Crystal; Symmetry; Functional; Theoretical band gap with SOC [eV]
Ca2AuAl; Amm2; DFT-r2SCAN; 0.00